Calculated properties

| Formula | Symmetry | Case | Functional | Remark | Computed band-gap energy [eV] | experiment |
|---|---|---|---|---|---|---|
| ZnS | P3m1 | +1.6% biaxial strain in the (0001) plane | HSE06 | - | 3.26 | unstrained ZnS (sphalerite, F-43m): band gap = 3.6 eV |
| RuRh$_3$ | Cmmm | - | HSE06 | - | 0.00 | - |
| Mg3MoN4 | Pmn21 | - | HSE06 | - | 4.34 | - |
| ZnHgSe2 | P3m1 | - | PBEsol+U+D4 | - | 0.00 | - |
| TaZnAg | P4/nmm | - | r²SCAN | - | 0.00 | - |
| TlVF6 | R-3m | on the lattice of TlTaF6 | r²SCAN | - | 2.72 | - |
| K$_2$ThSnSe$_2$S$_2$ | P2/m | - | r2SCAN+D3(BJ)-ATM | - | 1.57 | - |
| Ir2RhCo2 | Cmcm | - | HISS | doubtful: the cell isn't fully relaxed | 0.00 | - |